Computed values

Q: What does PBEsol+SOC give for tetragonal TaRhAuMn (space group I-4m2, no. 119)?
A: The average DOS within approximately ±0.4 eV of the Fermi level is 0.635 states/eV per atom, the largest local spin magnetic moment μ$_{spin}$ is 2.844 μB and the maximum absolute local orbital moment is 0.055 μB.

Q: What does r2SCAN+rVV10 give for hexagonal AlCo$_6$P$_4$ (space group P-6m2, no. 187)?
A: The average DOS within approximately ±0.4 eV of the Fermi level is 0.572 states/eV per atom.

Q: What does PBEsol give for trigonal Pd$_9$InSb$_2$ (space group P-3m1, no. 164)?
A: The average DOS within approximately ±0.4 eV of the Fermi level is 0.382 states/eV per atom, the isotropic shear modulus μ (Hill approximation) is 62.67 GPa, the E$_{VRH}$ is 168.1 GPa, the stiffness matrix element C11 is 264.8 GPa, the stiffness matrix element C12 is 136.3 GPa and the stiffness matrix element C13 is 126.5 GPa.

Q: What does WC give for YLuH4 (space group P4/mmm) (1 + 1 superlattice)?
A: The average DOS within approximately ±0.4 eV of the Fermi level is 0.212 states/eV per atom.

Q: What does N12 give for orthorhombic Hf$_6$CdAg$_5$ (space group Cmm2, no. 35)?
A: The average DOS within approximately ±0.4 eV of the Fermi level is 0.494 states/eV per atom.

Q: What does HSE06 give for cubic Sr$_3$AlO (space group Pm-3m, no. 221)?
A: The average DOS within approximately ±0.4 eV of the Fermi level is 0.584 states/eV per atom.

Q: What does HSE03 give for tetragonal Ti$_4$MoNi (space group P4/mmm, no. 123)?
A: The average DOS within approximately ±0.4 eV of the Fermi level is 1.124 states/eV per atom.

Task: estimate the HSE06 result for cubic ScAu$_4$Sn (space group F-43m, no. 216).
Answer: average DOS within approximately ±0.4 eV of the Fermi level 0.435 states/eV per atom, stiffness matrix element C11 114.8 GPa, stiffness matrix element C12 117.2 GPa, stiffness matrix element C44 31.42 GPa and highest Γ-point phonon frequency of the simulation cell 218.5 1/cm

Q: What does rev-vdW-DF2 give for orthorhombic La$_2$Rh (space group Pnnm, no. 58)?
A: The average DOS within approximately ±0.4 eV of the Fermi level is 1.018 states/eV per atom.

Task: estimate the LDA+U result for monoclinic IrInO$_4$ (space group P2$_1$/c, no. 14).
Answer: average DOS within approximately ±0.4 eV of the Fermi level 0.524 states/eV per atom

Q: What does r2SCAN give for cubic TiSeTe (space group F-43m, no. 216) (lattice fixed to that of HfSeTe)?
A: The average DOS within approximately ±0.4 eV of the Fermi level is 0.481 states/eV per atom.

Q: What does HSEsol give for Bi2Rh (space group C2/m) (remark: doubtful)?
A: The average DOS within approximately ±0.4 eV of the Fermi level is 0.456 states/eV per atom.

Q: What does HSE06 give for trigonal PtTeSe (space group P3m1, no. 156)?
A: The average DOS within approximately ±0.4 eV of the Fermi level is 0.221 states/eV per atom and the highest Γ-point phonon frequency of the simulation cell is 208.1 1/cm.

Task: estimate the vdW-DF-cx result for monoclinic ZnCd$_2$Ge$_3$As$_6$ (space group C2, no. 5).
Answer: average DOS within approximately ±0.4 eV of the Fermi level 0.187 states/eV per atom

Task: estimate the r2SCAN result for BaPdGe3 (space group Fmm2).
Answer: average DOS within approximately ±0.4 eV of the Fermi level 0.336 states/eV per atom and highest Γ-point phonon frequency of the simulation cell 207.6 1/cm

Task: estimate the HSE06 result for tetragonal Pt$_4$Au (space group I4/m, no. 87) (remark: doubtful: it relaxed to a cell whose proportions differ from the given one's by over 8%).
Answer: average DOS within approximately ±0.4 eV of the Fermi level 0.632 states/eV per atom

Q: What does optB88-vdW give for triclinic Mg$_4$Pt$_3$AuAlGa (space group P1, no. 1)?
A: The average DOS within approximately ±0.4 eV of the Fermi level is 0.316 states/eV per atom.

Task: estimate the TM result for In4B2As3Sb3 (space group P3m1) (remark: doubtful).
Answer: average DOS within approximately ±0.4 eV of the Fermi level 0.221 states/eV per atom

Q: What does PBEsol give for rhombohedral Pt$_3$Ga (space group R-3m, no. 166)?
A: The average DOS within approximately ±0.4 eV of the Fermi level is 0.575 states/eV per atom and the highest Γ-point phonon frequency of the simulation cell is 207.8 1/cm.

Q: What does rev-vdW-DF2 give for Fe8SbAs2P (space group Imm2)?
A: The average DOS within approximately ±0.4 eV of the Fermi level is 0.994 states/eV per atom, the near-E$_F$ spin polarization is -47.68 % and the largest local spin magnetic moment μ$_{spin}$ is 2.367 μB.

Q: What does HSE06 give for Ta3NbAs4Se4 (space group Pm)?
A: The average DOS within approximately ±0.4 eV of the Fermi level is 0.375 states/eV per atom.

Task: estimate the r2SCAN result for monoclinic Pb$_3$SiCl$_2$ (space group C2/m, no. 12).
Answer: average DOS within approximately ±0.4 eV of the Fermi level 0.166 states/eV per atom and highest Γ-point phonon frequency of the simulation cell 304.5 1/cm

Task: estimate the r2SCAN result for Au3Tl2InO6 (space group C2/m).
Answer: average DOS within approximately ±0.4 eV of the Fermi level 0.236 states/eV per atom

Q: What does PBEsol give for L12 Pt$_3$Ni (space group Pm-3m, no. 221)?
A: The average DOS within approximately ±0.4 eV of the Fermi level is 1.467 states/eV per atom, the near-E$_F$ spin polarization is -26.18 %, the highest Γ-point phonon frequency of the simulation cell is 234.6 1/cm and the largest local spin magnetic moment μ$_{spin}$ is 0.629 μB.